Calculated properties

- the reaction Al(Me-amd)Cl* → Al(Me-amd)* + Cl* on Al/Cu-terminated θ-CuAl2(101), Me-amd: N,N'-dimethylacetamidinate: optB88-vdW//rev-vdW-DF2 (remark: the same calculation in rev-vdW-DF2 missed its lab check) activation barrier from the adsorbed reactant 0.38 eV
- zircon-type hafnium silicate, Si–Al defect pair ($\mathrm{Si_{Hf}}$–$\mathrm{Al_{Si}}$), charge -2, C1 symmetry, atom: the defect's Al, with 4 O as neighbours: r2SCAN meta-GGA on-site force constant (stiffest axis, with all other atoms held) 44.2 eV/Å², on-site force constant (middle axis, with all other atoms held) 26.8 eV/Å², on-site force constant (softest axis, with all other atoms held) 23.5 eV/Å²
- a-Si$_{2}$N$_{2}$O with coverages of 1.7 nm⁻² for NH$_{2}$, 3.4 nm⁻² for OH and 3.4 nm⁻² for NH, etch step (*N)(*O)2Si(NH2) + HF(g) → (*O)2SiF(NH2) + *NH (HF breaking the Si-N back bond, with a neighbouring group of the surface as the proton's relay), central Si with r(Si–O) = 1.63, 1.64 Å and r(Si–N) = 1.71, 1.72 Å before reaction, scissile bond 1.72 Å, A$_{cell}$ = 1.18 nm²: r2SCAN+rVV10 (remark: one patch of a glass that a learned potential made; one site of one small amorphous model; the surface is metastable, as it has a lower form) highest occupied level of the slab (before the step, relative to vacuum) -5.58 eV, lowest unoccupied level of the slab (before the step, relative to vacuum) -1.14 eV
- Co interstitial in a-Si$_{4}$O$_{5}$N$_{2}$, q = 0, mean over supercells: PBEsol on r2SCAN geometries (remark: not checked against measurements; a learned potential made the glass; charge or spin leaves the guest in some cells; an electronic state is unsure; a lower path may be missing) barrier to migrate 10 Å from its lowest site 2.56 eV
- a bilayer of GaSe-type GaInS2 (S-In-Ga-S from the bottom) on SnSe2 in AbC BaaB stacking, sites lettered from the bottom, anions in capitals, strained to a common lattice: r2SCAN+rVV10 (remark: not checked against measurements) energy relative to AbC AccA stacking 5.79 meV per unit cell, interlayer spacing between the facing atomic planes 3.152 Å, electrostatic potential step (vacuum above minus below) 309.8 mV, interlayer shear mode of rigid layers 13.5 cm-1, interlayer breathing mode of rigid layers 26.0 cm-1, electron transfer from the lower layer to the upper 0.82 ×10¹² cm⁻²
- reaction 9 Ni2Al3(s) + Ni(PF3)4(g) → 4 AlF3(s) + 19 NiAl(s) + 4 AlP(s): optB88-vdW//rev-vdW-DF2 (remark: this method missed its lab check, putting depositions too far uphill) electronic reaction energy -23.24 eV, reaction free energy with each gas at 1 bar (200 °C) -21.97 eV, reaction free energy with each gas at 1 bar (300 °C) -21.71 eV, reaction free energy with each gas at 1 bar (400 °C) -21.44 eV
- single rhenium adatom on suspended monolayer PtS$_{2}$ (1T polytype) without defects: rev-vdW-DF2 on r2SCAN+rVV10 geometries (remark: the same calculation in r2SCAN+rVV10 missed its lab check; may not be converged) energy relative to the free atom (at the transition state for passing through) -3.66 eV
- aqueous-phase Si–P bond scission in the cluster model Si(OH)$_{3}$–PH$_{2}$ of P-doped Si, etchant OH⁻, associative pathway, 3 additional explicit waters, etchant concentration 1 mol/L: DLPNO-CCSD(T)/CBS//B3LYP-D4 plus ωB97M-V/SMD solvation (remark: this method missed its lab check) Gibbs energy of the reactant complex relative to the separated reactants (25 °C) -15.0 kJ/mol, Gibbs energy of the first transition state relative to the separated reactants (Si-O forms and H transfer, 25 °C) 42.2 kJ/mol, Gibbs energy of the first intermediate relative to the separated reactants (adduct, 25 °C) 9.1 kJ/mol, Gibbs energy of the second intermediate relative to the separated reactants (with the bond broken and a new group on the center, 25 °C) -39.7 kJ/mol, Gibbs energy of the third transition state relative to the separated reactants (H transfer, 25 °C) -27.5 kJ/mol, Gibbs energy of the product complex relative to the separated reactants (25 °C) -92.9 kJ/mol
- zircon-type ZrSiO$_{4}$, P–N defect pair ($\mathrm{P_{Si}}$–$\mathrm{N_{O}}$), lowest-energy structure taken separately for each charge: HSE06 hybrid DFT (remark: not checked against measurements) change in formation energy at a hydrostatic volume change of -1.5% (charge 0) -10 meV, change in formation energy at a hydrostatic volume change of +1.5% (charge 0) 7 meV, change in formation energy at -2% biaxial strain in the (001) plane (charge 0) 38 meV, change in formation energy at +2% biaxial strain in the (001) plane (charge 0) -62 meV, change in formation energy at -1% strain under uniaxial stress along [100] in the most favourable orientation (charge 0) 6 meV, change in formation energy at +1% strain under uniaxial stress along [100] in the most favourable orientation (charge 0) -18 meV
- Sn at the bcc Mo Σ5(001) twist boundary, Mo-site substitution, solute areal density 2.01 nm⁻²: PBEsol + Landauer transport (remark: the same calculation in r2SCAN missed its lab check on pure metals' clean boundaries; may not be converged) specific resistance added to the clean boundary's 0.080 fΩ m², specific resistance 1.15 fΩ m², mean electron reflection probability 59.4 %, Landauer conductance per area 0.5167 ×10¹⁵ S/m²
- amorphous 3:2:1 indium-gallium-zinc oxide, O atom (bonded to 1 In and 2 Ga at 1.82 to 2.25 Å), non-defective cell, melt-quench realization 5: r2SCAN with semicore states (remark: such values missed their lab check; a learned potential made the glass) quadrupole coupling C_Q of ¹⁷O 5.38 MHz
- gas-phase reaction of SiH$_{2}$(CH$_{3}$)(N(CH$_{3}$)$_{2}$) and BH$_{3}$ yielding SiH$_{3}$N(CH$_{3}$)$_{2}$ and BH$_{2}$CH$_{3}$: transition-state theory with Eckart tunneling on CCSD(T)//ωB97X-D3(BJ) (remark: not checked against measurements) log10 of the rate constant in cm³ molecule⁻¹ s⁻¹ (100 °C, high-pressure limit) -19.8, log10 of the rate constant in cm³ molecule⁻¹ s⁻¹ (200 °C, high-pressure limit) -18.6, log10 of the rate constant in cm³ molecule⁻¹ s⁻¹ (300 °C, high-pressure limit) -17.8, log10 of the rate constant in cm³ molecule⁻¹ s⁻¹ (400 °C, high-pressure limit) -17.3
- reactant complex (RC) for the ligand-exchange reaction GaF$_{3}$ + SiCl$_{4}$ → GaClF$_{2}$ + SiCl$_{3}$F in the gas phase, singlet state: ωB97X-D3(BJ) entropy at 298 K and 1 bar relative to the separated reactants -131.2 J/(mol K), total Hirshfeld charge on the first reactant's atoms -0.28 e
- tetragonal barium titanate (BaTiO$_{3}$) [P4mm, No. 99], tetragonal perovskite structure, shear on the (011) plane in the [100] direction, all other stress components relaxed: r2SCAN meta-GGA (remark: in r2SCAN the structure is unstable, or nearly so, even before it's strained) volume change (at 14% shear strain) 4.2 %, volume change (at 15.8% shear strain) 5.7 %, volume change (at 17.5% shear strain) 7.5 %, volume change (at 21% shear strain) 11.8 %
- α-cristobalite SiO2(101) with 4.9 single silanols per nm², reaction O-Zr(C5H5)(NMe2)2* + OH → O-Zr(C5H5)(NMe2)(NMeCH2)* + H2O (hydrogen abstraction by a radical; following O-H* + ZrCp(NMe2)3 → O-Zr(C5H5)(NMe2)2* + HNMe2; the grafted Zr is bonded to one O of the surface), 1.63 nm² cell: rev-vdW-DF2//r2SCAN+rVV10 (remark: not checked against measurements) reaction energy (from the separated reactants to the separated products) -1.45 eV
- initially clean m-HfO$_{2}$($\bar{1}$11) carrying 0.8 added HBr per nm², recoil ejection of OH from the surface, entire OH fragment knocked perpendicularly away from the surface, initially held by 2 O–Hf bonds with its O atom 1.11 Å lower than the highest atom, lateral cell area 1.31 nm², 0 K: r2SCAN+rVV10 on r2SCAN geometries (remark: not checked against measurements) frozen-atom removal energy (to take neutral OH far away with every atom frozen) 6.56 eV